Relaxed structures from a DFT study of B on Ga's site next to Be on Ga's site in GaN (P63mc)

They can include metastable forms and reference structures, such as a clean host or a free molecule. Learned potentials proposed many of the starting structures, and made any amorphous part.

A periodic cell (BBeGa76N78, net moment 1 μB), relaxed in HSE06:
156
Lattice="11.1438 -2.7574 5.1846 -1.592 -8.2721 10.3692 6.3679 -5.5148 -10.3692" pbc="T T T"
N 7.953 -6.439 -8.421
Ga 6.36 -7.356 -7.78
N 12.739 -7.363 -5.864
N 6.363 -7.349 -5.821
N 9.549 -7.349 -5.826
N 4.773 -4.599 -5.831
Ga 6.367 -9.189 -5.186
Ga 4.771 -6.429 -5.17
Ga 7.958 -6.426 -5.188
Ga 11.149 -6.437 -5.199
N 6.383 -9.164 -3.23
N 9.547 -9.16 -3.234
N 12.734 -9.188 -3.232
N 15.91 -9.197 -3.242
N 4.787 -6.409 -3.207
N 11.146 -6.435 -3.241
N 7.963 -6.301 -3.223
N 6.507 -3.759 -3.244
N 3.251 -3.694 -3.199
Be 7.967 -4.6 -3.069
Ga 4.788 -10.092 -2.598
Ga 7.968 -10.106 -2.601
Ga 11.134 -10.097 -2.594
Ga 14.322 -10.115 -2.59
Ga 15.914 -7.355 -2.602
Ga 6.405 -7.3 -2.609
Ga 9.52 -7.293 -2.609
Ga 12.73 -7.347 -2.589
Ga 4.906 -4.573 -2.54
N 6.372 -12.868 -0.643
N 4.779 -10.101 -0.642
N 7.967 -10.117 -0.643
N 11.133 -10.103 -0.637
N 14.32 -10.119 -0.632
N 3.225 -7.305 -0.629
N 6.372 -7.348 -0.649
N 9.511 -7.3 -0.639
N 12.729 -7.343 -0.628
N 11.073 -4.584 -0.638
N 3.182 -1.836 -0.64
N 5.01 -4.45 -0.532
N 7.676 -4.431 -0.259
Ga 7.978 -11.967 -0.011
Ga 11.14 -11.955 -0.001
Ga 14.312 -11.967 0
Ga 4.78 -11.943 -0.007
Ga 3.197 -9.165 -0.001
Ga 6.373 -9.19 -0.008
Ga 9.54 -9.167 -0.006
Ga 12.731 -9.189 0.004
Ga 4.831 -6.369 0.009
Ga 7.904 -6.407 0.017
Ga 11.129 -6.423 0.003
Ga 14.338 -6.44 0.021
Ga 3.261 -3.66 0.003
Ga 1.593 -0.921 -0.004
B 6.317 -3.647 0.06
N 6.346 -3.662 1.723
N 4.771 -11.949 1.945
N 7.965 -11.949 1.943
N 6.366 -9.193 1.949
N 9.548 -14.707 1.951
N 11.145 -11.943 1.953
N 14.331 -11.939 1.956
N 3.173 -9.19 1.955
N 9.552 -9.183 1.952
N 12.743 -9.188 1.958
N 1.588 -6.439 1.96
N 4.782 -6.434 1.96
N 7.961 -6.435 1.967
N 11.165 -6.436 1.96
N 3.184 -3.675 1.954
N 9.553 -3.669 1.964
Ga 4.79 -4.584 2.542
Ga 7.931 -4.576 2.538
Ga 6.367 -1.852 2.538
Ga 6.368 -12.868 2.573
Ga 9.554 -12.868 2.586
Ga 12.738 -12.861 2.59
Ga 4.769 -10.112 2.588
Ga 7.96 -10.111 2.59
Ga 11.148 -10.103 2.592
Ga 14.345 -10.094 2.598
Ga 3.184 -7.354 2.596
Ga 6.368 -7.362 2.604
Ga 12.775 -7.35 2.597
Ga 9.565 -7.348 2.597
Ga 1.594 -4.598 2.592
Ga 11.148 -4.597 2.594
Ga 3.178 -1.836 2.591
N 14.33 -15.621 4.545
N 6.371 -12.869 4.516
N 9.555 -12.865 4.543
N 12.744 -12.851 4.547
N 4.771 -10.118 4.542
N 7.957 -10.111 4.549
N 11.155 -10.101 4.549
N 1.594 -4.599 4.548
N 4.788 -4.586 4.511
N 7.943 -4.588 4.506
N 11.144 -4.597 4.545
N 1.577 -10.114 4.557
N 3.188 -7.363 4.555
N 6.371 -7.363 4.556
N 9.569 -7.349 4.551
N 12.795 -7.342 4.554
Ga 12.734 -14.7 5.17
Ga 4.781 -11.959 5.176
Ga 7.955 -11.955 5.182
Ga 11.143 -11.944 5.19
Ga 3.187 -9.206 5.203
Ga 6.356 -9.204 5.202
Ga 9.552 -9.193 5.187
Ga 12.752 -9.182 5.189
Ga 1.593 -6.441 5.186
Ga 4.779 -6.428 5.176
Ga 7.963 -6.429 5.173
Ga 11.173 -6.435 5.185
Ga 3.189 -3.673 5.175
Ga 6.367 -3.672 5.184
Ga 9.544 -3.679 5.168
N 12.729 -14.706 7.129
N 7.844 -12.017 7.147
N 11.109 -11.958 7.148
N 9.528 -9.215 7.141
N 1.607 -6.444 7.143
N 4.775 -6.425 7.134
N 7.952 -6.439 7.134
N 11.141 -6.443 7.14
N 3.23 -9.239 7.168
N 6.345 -9.211 7.164
Ga 9.48 -12.87 7.763
Ga 12.717 -12.869 7.779
Ga 4.817 -10.235 7.828
Ga 7.926 -10.167 7.761
Ga 1.606 -10.119 7.778
Ga 11.132 -10.117 7.777
Ga 0.006 -7.355 7.771
Ga 3.204 -7.382 7.775
Ga 6.359 -7.368 7.776
Ga 9.541 -7.367 7.771
N 7.951 -10.11 9.72
N 11.138 -10.113 9.733
N 3.207 -7.404 9.732
N 6.345 -7.401 9.735
N 9.547 -7.353 9.729
N 4.765 -10.383 9.835
Ga 11.115 -11.953 10.363
Ga 7.906 -11.908 10.385
Ga 3.208 -9.261 10.369
Ga 6.333 -9.263 10.372
Ga 9.545 -9.19 10.362
N 11.15 -11.956 12.32
N 6.371 -9.19 12.322
N 9.559 -9.182 12.32
Ga 7.967 -10.097 12.965

A periodic cell (BBeGa76N78, charge -1), relaxed in HSE06:
156
Lattice="11.1438 -2.7574 5.1846 -1.592 -8.2721 10.3692 6.3679 -5.5148 -10.3692" pbc="T T T"
N 7.956 -6.438 -8.424
Ga 6.368 -7.35 -7.769
N 12.738 -7.365 -5.873
N 6.372 -7.342 -5.81
N 9.539 -7.34 -5.814
N 4.779 -4.598 -5.827
Ga 6.371 -9.184 -5.183
Ga 4.775 -6.429 -5.167
Ga 11.148 -6.438 -5.196
Ga 7.957 -6.396 -5.123
N 6.379 -9.172 -3.229
N 9.549 -9.164 -3.235
N 12.736 -9.188 -3.236
N 15.915 -9.197 -3.243
N 4.782 -6.415 -3.208
N 11.146 -6.435 -3.24
N 7.952 -6.302 -3.174
N 3.237 -3.693 -3.203
N 6.476 -3.74 -3.233
Ga 4.787 -10.097 -2.595
Ga 7.969 -10.105 -2.6
Ga 11.134 -10.096 -2.595
Ga 14.325 -10.113 -2.592
Ga 15.918 -7.354 -2.597
Ga 6.404 -7.306 -2.594
Ga 9.513 -7.292 -2.599
Ga 12.728 -7.345 -2.591
Be 7.897 -4.558 -2.604
Ga 4.896 -4.571 -2.542
N 6.375 -12.87 -0.643
N 4.781 -10.104 -0.64
N 7.969 -10.122 -0.642
N 11.132 -10.105 -0.636
N 14.322 -10.119 -0.633
N 6.372 -7.357 -0.639
N 3.221 -7.31 -0.629
N 9.516 -7.307 -0.634
N 12.733 -7.346 -0.631
N 11.08 -4.587 -0.633
N 7.708 -4.45 -0.614
N 3.187 -1.839 -0.643
N 5.014 -4.465 -0.548
Ga 7.981 -11.97 -0.008
Ga 11.14 -11.956 0.001
Ga 14.315 -11.968 -0.001
Ga 4.78 -11.947 -0.008
Ga 3.197 -9.169 0
Ga 6.378 -9.187 -0.002
Ga 9.535 -9.16 -0.003
Ga 12.731 -9.189 0.003
Ga 4.837 -6.373 0.001
Ga 11.127 -6.423 -0.002
Ga 14.341 -6.441 0.019
Ga 7.904 -6.323 -0.043
Ga 3.278 -3.664 0.001
B 6.4 -3.696 -0.032
Ga 9.425 -3.679 -0.045
Ga 1.597 -0.925 -0.007
N 6.375 -3.679 1.685
N 4.774 -11.951 1.944
N 7.966 -11.954 1.945
N 7.96 -6.43 1.936
N 9.548 -3.673 1.932
N 9.55 -14.711 1.954
N 11.141 -11.947 1.957
N 14.329 -11.943 1.957
N 3.176 -9.192 1.956
N 6.369 -9.199 1.956
N 9.548 -9.188 1.956
N 12.74 -9.19 1.959
N 1.591 -6.438 1.96
N 4.783 -6.435 1.955
N 11.162 -6.438 1.958
N 3.191 -3.671 1.954
Ga 4.817 -4.574 2.519
Ga 7.932 -4.578 2.51
Ga 6.37 -1.879 2.516
Ga 6.37 -12.87 2.586
Ga 9.55 -12.873 2.6
Ga 12.735 -12.868 2.589
Ga 4.773 -10.116 2.596
Ga 7.959 -10.12 2.603
Ga 11.144 -10.105 2.594
Ga 14.343 -10.097 2.598
Ga 3.19 -7.352 2.594
Ga 6.379 -7.356 2.585
Ga 9.552 -7.343 2.581
Ga 12.768 -7.349 2.597
Ga 1.602 -4.596 2.59
Ga 11.135 -4.593 2.575
Ga 3.177 -1.833 2.601
N 14.332 -15.624 4.535
N 6.369 -12.869 4.519
N 12.741 -12.853 4.547
N 4.773 -10.122 4.547
N 6.374 -7.361 4.545
N 9.569 -7.35 4.544
N 1.597 -4.597 4.547
N 4.791 -4.583 4.5
N 7.947 -4.588 4.496
N 11.145 -4.597 4.536
N 9.542 -12.862 4.557
N 1.578 -10.113 4.556
N 7.956 -10.123 4.562
N 11.154 -10.102 4.551
N 3.19 -7.361 4.552
N 12.798 -7.342 4.556
Ga 12.733 -14.706 5.164
Ga 4.797 -11.967 5.214
Ga 7.927 -11.968 5.247
Ga 11.136 -11.947 5.193
Ga 3.189 -9.207 5.201
Ga 6.358 -9.203 5.201
Ga 9.548 -9.194 5.187
Ga 12.753 -9.183 5.189
Ga 1.595 -6.44 5.184
Ga 4.784 -6.424 5.167
Ga 7.965 -6.427 5.165
Ga 11.174 -6.434 5.18
Ga 3.192 -3.667 5.173
Ga 6.371 -3.673 5.175
Ga 9.545 -3.681 5.163
N 12.731 -14.707 7.126
N 11.114 -11.956 7.149
N 9.535 -9.206 7.142
N 1.607 -6.442 7.142
N 4.777 -6.423 7.129
N 7.955 -6.436 7.13
N 11.147 -6.437 7.139
N 7.84 -12.007 7.196
N 3.221 -9.228 7.164
N 6.348 -9.204 7.161
Ga 9.475 -12.864 7.774
Ga 12.718 -12.869 7.779
Ga 4.811 -10.226 7.824
Ga 7.932 -10.162 7.773
Ga 1.605 -10.118 7.775
Ga 11.133 -10.115 7.777
Ga 0.007 -7.356 7.77
Ga 3.204 -7.378 7.774
Ga 6.361 -7.366 7.773
Ga 9.547 -7.363 7.771
N 7.958 -10.106 9.727
N 11.142 -10.112 9.733
N 3.21 -7.408 9.732
N 6.346 -7.396 9.734
N 9.552 -7.352 9.73
N 4.779 -10.379 9.819
Ga 11.107 -11.956 10.361
Ga 3.22 -9.273 10.369
Ga 6.339 -9.267 10.364
Ga 9.543 -9.196 10.364
N 11.149 -11.955 12.319
N 6.369 -9.191 12.318
N 9.56 -9.184 12.322
Ga 7.964 -10.113 12.946
